DFT results

CdS [No. 186], B4 structure, fully relaxed (pure) shear in the (0001)[21̄1̄0] system by PBEsol -> Cauchy shear stress τ under 21% shear deformation 2.57 GPa, Cauchy shear stress τ under 24.5% shear deformation 2.74 GPa, Cauchy shear stress τ under 28% shear deformation 2.76 GPa, Cauchy shear stress τ under 29.8% shear deformation 2.72 GPa, Cauchy shear stress τ under 31.5% shear deformation 2.60 GPa
MgAl₂O₄ [No. 227], spinel structure, shear on (111) along [11̄0], other stresses relaxed by r2SCAN -> Cauchy shear stress τ under 1.4% shear deformation 1.10 GPa, Cauchy shear stress τ under 3.5% shear deformation 2.72 GPa, Cauchy shear stress τ under 7% shear deformation 5.25 GPa, Cauchy shear stress τ under 10.5% shear deformation 7.46 GPa, Cauchy shear stress τ under 14% shear deformation 9.25 GPa, Cauchy shear stress τ under 17.5% shear deformation 10.6 GPa
CuBe [No. 221], (112)[1̄1̄1] shear loading, all other σ_ij = 0 by RPBE (remark: the structure may change to another form before the highest stress) -> Cauchy shear stress τ under 22.8% shear deformation 3.85 GPa, Cauchy shear stress τ under 24.5% shear deformation 3.91 GPa, Cauchy shear stress τ under 28% shear deformation 4.20 GPa, Cauchy shear stress τ under 31.5% shear deformation 4.09 GPa, Cauchy shear stress τ under 35% shear deformation 3.83 GPa
PdSi [No. 62], MnP prototype, b < a < c setting, pure shear stress on (001) along [010], other strains free to relax by r2SCAN (remark: the structure may change to another form before the highest stress; past the first instability in r2SCAN) -> Cauchy shear stress τ under 31.5% shear deformation 7.31 GPa
GaSb [F-43m], in shear on (111) along [-1-12], other stresses relaxed by RPBE -> Cauchy shear stress τ under 21% shear deformation 4.85 GPa, Cauchy shear stress τ under 24.5% shear deformation 5.15 GPa, Cauchy shear stress τ under 26.2% shear deformation 5.18 GPa, Cauchy shear stress τ under 28% shear deformation 5.15 GPa, Cauchy shear stress τ under 31.5% shear deformation 4.64 GPa
TaSi₂ [No. 180], C40, [0001](112̄0) shear, all other σ_ij = 0 by r2SCAN -> Cauchy shear stress τ under 1.4% shear deformation 2.11 GPa, Cauchy shear stress τ under 3.5% shear deformation 5.24 GPa, Cauchy shear stress τ under 7% shear deformation 10.3 GPa, Cauchy shear stress τ under 10.5% shear deformation 15.1 GPa, Cauchy shear stress τ under 14% shear deformation 19.2 GPa, Cauchy shear stress τ under 17.5% shear deformation 22.3 GPa
GaP [No. 216], (111)[112̄] shear loading, all other σ_ij = 0 by PBEsol -> Cauchy shear stress τ under 1.4% shear deformation 0.60 GPa, Cauchy shear stress τ under 3.5% shear deformation 1.45 GPa, Cauchy shear stress τ under 7% shear deformation 2.73 GPa, Cauchy shear stress τ under 10.5% shear deformation 3.84 GPa, Cauchy shear stress τ under 14% shear deformation 4.77 GPa, Cauchy shear stress τ under 17.5% shear deformation 5.53 GPa
HfB₂ [No. 191], AlB₂-type, (101̄0)[1̄21̄0] shear, other stress components relaxed by PBEsol -> Cauchy shear stress τ under 21% shear deformation 45.0 GPa, Cauchy shear stress τ under 21.9% shear deformation 45.2 GPa, Cauchy shear stress τ under 22.8% shear deformation 45.2 GPa, Cauchy shear stress τ under 23.6% shear deformation 44.5 GPa, Cauchy shear stress τ under 24.5% shear deformation 43.4 GPa
PtCoO₂ [No. 166], delafossite structure, in shear on (0001) along [0-110], other stresses relaxed by PBEsol -> Cauchy shear stress τ under 38.5% shear deformation 28.1 GPa
RhAl [Pm-3m], in shear on (110) along [1-11], other stresses relaxed by RPBE -> Cauchy shear stress τ under 21% shear deformation 10.8 GPa, Cauchy shear stress τ under 24.5% shear deformation 11.7 GPa, Cauchy shear stress τ under 28% shear deformation 12.1 GPa, Cauchy shear stress τ under 31.5% shear deformation 11.8 GPa
Co [No. 194], (0001)[11̄00] shear superimposed on a constant hydrostatic tensile stress of 2 GPa, other stress components relaxed, stress and strain relative to the hydrostatic state by PBEsol -> Cauchy shear stress τ under 14% shear deformation 3.96 GPa
AlAs [F-43m], in shear on (110) along [1-10], other stresses relaxed by RPBE -> Cauchy shear stress τ under 42% shear deformation 6.59 GPa, Cauchy shear stress τ under 45.5% shear deformation 6.52 GPa, Cauchy shear stress τ under 49% shear deformation 6.36 GPa
TaN [No. 189], ε phase, shear on (011̄0) toward [21̄1̄0] with the other five stress components relaxed by PBEsol -> Cauchy shear stress τ under 21% shear deformation 30.7 GPa, Cauchy shear stress τ under 24.5% shear deformation 33.2 GPa, Cauchy shear stress τ under 26.2% shear deformation 33.1 GPa, Cauchy shear stress τ under 28% shear deformation 29.3 GPa
SiO₂ [No. 92], low-cristobalite structure, sheared along [100] on the (010) plane, other five stress components relaxed by PBEsol (remark: past the first instability in r2SCAN) -> Cauchy shear stress τ under 54.2% shear deformation 15.3 GPa, Cauchy shear stress τ under 55.1% shear deformation 15.4 GPa, Cauchy shear stress τ under 56% shear deformation 15.5 GPa, Cauchy shear stress τ under 56.9% shear deformation 14.9 GPa, Cauchy shear stress τ under 57.8% shear deformation 11.2 GPa, Cauchy shear stress τ under 59.5% shear deformation 10.1 GPa
CoAl [No. 221], shear plane (110), shear direction [001], constant isotropic confining pressure 4 GPa, all other stresses relaxed, stress and strain zeroed after pressurization by r2SCAN (remark: run without spin, though a magnetic state lies lower at the highest stress) -> Cauchy shear stress τ under 21% shear deformation 26.0 GPa, Cauchy shear stress τ under 24.5% shear deformation 27.4 GPa, Cauchy shear stress τ under 28% shear deformation 27.9 GPa, Cauchy shear stress τ under 31.5% shear deformation 27.5 GPa, Cauchy shear stress τ under 35% shear deformation 26.6 GPa
Ga₂O₃ [No. 167], corundum structure, (0001)[21̄1̄0] shear, all other stress components relaxed by RPBE -> Cauchy shear stress τ under 1.4% shear deformation 0.85 GPa, Cauchy shear stress τ under 3.5% shear deformation 2.09 GPa, Cauchy shear stress τ under 7% shear deformation 4.01 GPa, Cauchy shear stress τ under 10.5% shear deformation 5.50 GPa, Cauchy shear stress τ under 12.2% shear deformation 5.96 GPa, Cauchy shear stress τ under 13.2% shear deformation 6.05 GPa
IrAl₃ [No. 194], Na₃As-type, (112̄0)[11̄00] shear, other stress components relaxed by RPBE -> Cauchy shear stress τ under 1.4% shear deformation 0.30 GPa, Cauchy shear stress τ under 3.5% shear deformation 0.87 GPa, Cauchy shear stress τ under 7% shear deformation 2.04 GPa, Cauchy shear stress τ under 10.5% shear deformation 2.96 GPa, Cauchy shear stress τ under 14% shear deformation 4.40 GPa, Cauchy shear stress τ under 17.5% shear deformation 5.49 GPa